First-principles data

[ωB97M-V/C-PCM//B3LYP-D4] aqueous oxidation of the Si-Si bond of Si(OH)3-SiH3 (a cluster model of silicon) by peracetic acid with HF, 3 more explicit waters, c(etchant) = 1 mol/L, etchant preassembled, oxidation in multiple steps (remark: this method missed its lab check; the change with temperature is unreliable): per-bond log10 TST rate (rate in s⁻¹) for 1 M preassociated etchant at T = 80 °C = -1.6
[LDA on r2SCAN geometries] cadmium(II) sulfide in P63mc, I2 stacking fault on (0001), ε∥ = +2% (biaxial, in-plane, tension positive) (remark: not checked against measurements): planar fault energy = 8.8 mJ/m²
[LAK on r2SCAN geometries] amorphous In-Ga oxide (In:Ga = 3:1), O atom (bonded to 3 In and 1 Ga at 1.88 to 2.34 Å), defect-free, quenched sample 4 (remark: such values missed their lab check; a learned potential made the glass): oxygen-17 quadrupolar coupling C_Q = -2.92 MHz
[HISS + one-dimensional multiphonon theory with HSE06 coupling] low quartz (silicon(IV) oxide), N_{i}, μ_tot(q = 0) = 1 μB, μ_tot(q = -1) = 0 μB (remark: depends on where the coupling is taken; such values missed their lab check badly, and real capture can be far faster): σn (direct multiphonon, 300 K, q = 0) = 3.7e-18 cm²
[r2SCAN+rVV10] AlN(10-10), with one NH2 on each top Al and one H on each top N, after adsorbing 8.6 HF per nm², 0.93 nm² cell (remark: a rebuilt layer, which a real surface needn't reach): total number of ruptured back bonds in the cell = 6
[PBE0-D3(BJ)] gaseous Cr(CO)5(SMe2): shortest Cr-C bond length (center to ligand) = 1.841 Å, maximum Cr-C distance between the central atom and its ligands = 1.880 Å, R(Cr-S), central atom-ligand = 2.405 Å, IAO net atomic charge on the central chromium atom = 0.28 e, QTAIM atomic charge q(Cr) at the central atom = 1.13 e
[harmonic transition-state theory on RPBE//rev-vdW-DF2] B–N bond cleavage in adsorbed BN, leaving B* and N*, on IrAl(110) with mixed Al/Ir termination: log10 of the forward rate constant in s⁻¹ at 200 °C = -4.0, log10 of the forward rate constant in s⁻¹ at 300 °C = -1.1, log10 of the forward rate constant in s⁻¹ at 400 °C = 1.1, log10 of the reverse rate constant in s⁻¹ at 300 °C, per site at unit coverages = 4.9
[r²SCAN] Zn2Sr in Imma, relaxed using the r2SCAN functional, a the shortest axis and b the longest: (ρ₀λ)_a, constant mean free path = 20.5 ×10⁻¹⁶ Ω m², ρ₀λ product along b (constant mean free path approximation) = 19.6 ×10⁻¹⁶ Ω m², product of bulk resistivity and electron mean free path for current along c, with constant mean free path = 19.6 ×10⁻¹⁶ Ω m², ρ0λ from the directionally averaged conductivity in the constant-mean-free-path approximation = 19.9 ×10⁻¹⁶ Ω m²
[PBEsol + Boltzmann transport with electron-phonon scattering] B2 YMg in Pm-3m (remark: the same calculation in r2SCAN missed its lab check on Hall coefficients for a constant mean free path; may not be converged): ordinary RH (295 K, B → 0) = 0.003 ×10⁻¹⁰ m³/C
[ωB97M-V//PBE0-D3(BJ)] gas-phase reaction Sb(SiMe3)Cl2 → SbCl2 + SiMe3: bond strength as the dissociation enthalpy at T = 298 K = 250.0 kJ mol⁻¹, ΔrG (298 K, 1 bar) = 198 kJ mol⁻¹, ΔrG (500 K, 1 bar) = 160 kJ mol⁻¹, ΔrG (700 K, 1 bar) = 124 kJ mol⁻¹
[PBEsol on r2SCAN+rVV10 geometries] SrTiO3 perovskite with 1 Zn on Ti sites and 1 oxygen vacancy per 8 f.u., lowest-energy configuration found, zero stress, space group P1, pseudocubic axes with a ≤ b ≤ c (remark: this method missed its lab check; its symmetry isn't settled): optical dielectric constant ε_opt (E ∥ a) = 5.75, high-frequency dielectric constant along b = 5.83, optical dielectric constant along the c axis = 5.86
[LDA] a stack of α-In2Se3-type In2S3 (fourfold side up), α-In2Se3-type In2S3 (fourfold side up) and α-In2Se3-type In2S3 (fourfold side down) (bottom to top) in AcBbA BaCcB CaAbC stacking, sites lettered from the bottom, anions in capitals (remark: not checked against measurements; rough, as the gap is nearly or fully closed; the LDA lacks long-range dispersion): per-interface interlayer cohesive energy = 9.71 meV/Å²
[one-shot HSE06 on r2SCAN+rVV10 orbitals and geometries] free-standing (111) slab of cubic (Fm-3m) HfO2 with 5 cation layers, at +3% biaxial strain, bare, held to its symmetry (remark: not checked against measurements): ΔE_bulk of the parent crystal at the same strain vs. the strain-free m-phase (P21/c) = 295.2 meV per cation
[LAK on r2SCAN geometries] amorphous oxide with a metal composition of In:Ga:Zn = 2:1:1, Ga atom (bonded to 4 O; to 6 O without the defect; 3.73 Å from the defect) at an O vacancy (charge +2; the missing O was bonded to 4 In; nearest metals In at 2.1 Å, In at 2.2 Å, In at 2.6 Å, In at 2.9 Å and In at 3.5 Å) (remark: such values missed their lab check; a learned potential made the glass): ⁷¹Ga NMR quadrupolar coupling parameter C_Q = 14.9 MHz
[r²SCAN] amorphous ternary oxide containing indium and gallium in a mole ratio of 1 to 5, O atom (bonded to 1 In and 2 Ga; 3.76 Å from the defect) at interstitial H (charge +1; as a hydroxyl; nearest metals Ga at 2.4 Å, Ga at 2.5 Å, In at 2.7 Å, Ga at 2.8 Å and Ga at 3.0 Å) (remark: not checked against measurements; a learned potential made the glass; without the cell's charged background, about 0.2 eV higher per unit of positive charge; with the core hole its sign may differ): O 1s BE shift (initial state only) vs. mean O BE of the defect-free film = 0.24 eV, O 1s BE shift (initial state only, same atom, defective minus pristine) = 0.01 eV
[r2SCAN+rVV10] clean Ru(0001) surface, C atom (in C6H6N; bonded to H and 2 C, and to Ru of the surface; C-C 1.43 to 1.44 Å, C-surface Ru 2.17 Å; one of 3 alike) of the adsorbed product of the step aniline → NHPh* + H* (aniline dissociates at a bond to H), 0.99 nm⁻² coverage (remark: the product may have lower forms): C–H bond length = 1.08 Å, Δz above the uppermost heavy atom of the adsorbate-free surface = 2.2 Å
[r2SCAN+rVV10] atomic O adsorbed on fluorinated α-Al2O3(0001), with 5.1 terminal F and 5.1 bridging F per nm², adsorbate density 0.73 nm^-2 (remark: not checked against measurements; a bond of the surface opens): E_slab+ads − E_slab − E_ads,free = -1.33 eV, adsorption energy using one-half the total energy of free O2 as the zero = 1.50 eV
[transition-state theory on optB88-vdW//r2SCAN+rVV10 (no better than guessing on published processes)] clean Cu(111) compared with amorphous SiO2 with an OH density of 4.1 nm⁻², initial uptake of MoOCl4 with no inhibitor, precursor pressure of 10 Pa (remark: r2SCAN+rVV10 missed its lab check on sticking probabilities; first steps on ideal surfaces, not a film's selectivity; one patch of a glass that a learned potential made; the limits are for a further step that takes 1 s or no time; the slab has a lower form; this approach missed its lab check on selectivity; uptake on Cu(111) may be too high): lower bound on log10 of the ratio of uptake rates, Cu(111) to SiO2, at 550 °C = -0.7, orders of magnitude by which uptake on Cu(111) is faster than on SiO2 at 550 °C, upper limit = 2.4
[harmonic transition-state theory on r2SCAN+rVV10//rev-vdW-DF2] Mo(NH2)F6(ad) → Mo(HF)(NH)F5(ad) step on the Mo/N termination of β-Mo2N(001) (remark: the same calculation in rev-vdW-DF2 missed its lab check on barriers; a bond is so stretched that an adsorbate may be little more than its pieces; may include the slab's own magnetism; only an estimate, as no saddle converged): common logarithm of the rate constant of the back reaction in s⁻¹ at 300 °C = 7.1
[GGA-PBEsol] otherwise hydrogen-terminated Ge(110) surface, band of the Ge-H stretch of GeH bonded to three Ge (one mode per cell) at the reacting site after the step GeH3* → GeH* + H2(g) (at two bonded surface atoms (Ge-GeH3 and Ge-H)), cell covering 1.4 square nanometres (remark: the product may have lower forms): d_avg of the bonds involved in the stretching mode = 1.548 Å
[r²SCAN] epsilon-zirconium(II) hydride in I4/mmm, r2SCAN-relaxed structure: (ρ₀λ)_a, constant mean free path = 19.9 ×10⁻¹⁶ Ω m², product of bulk resistivity and electron mean free path for current along c, with constant mean free path = 18.3 ×10⁻¹⁶ Ω m², ρ0λ from the directionally averaged conductivity in the constant-mean-free-path approximation = 19.3 ×10⁻¹⁶ Ω m²
[r2SCAN+rVV10] H-passivated Si(001)-(2×1) with +3.0% biaxial in-plane strain, neutral Ge atom on Si's site, cell cross-section 2.51 nm² parallel to the surface (remark: this method missed its lab check): E(top layer) − E(layer 9) = 0.11 eV, E(layer 2) − E(layer 9) = -0.02 eV, E_seg, 9th → 3rd layer, between dimer rows (negative if favorable) = -0.04 eV, ΔE_seg (L9 → L3, sub-dimer-row site), <0 favourable = 0.04 eV, energy of the atom in the fourth layer between the dimer rows relative to the ninth layer = -0.04 eV, segregation energy from the ninth to the fourth atomic layer (under a dimer row), negative if favourable = 0.04 eV
[PBE0-D3(BJ)//ωB97X-D3(BJ)] gas-phase dissociation WCp → W + Cp (remark: not checked against measurements; a ground state's spin is unsure; a structure keeps a stray imaginary mode): D_0 = 3.31 eV
[ωB97M-V without VV10//ωB97X-D3(BJ)] gaseous GaMeF, name: fluoro(methyl)gallium (remark: not checked against measurements): rotationally averaged electronic polarisability in the static limit = 7.16 Å^3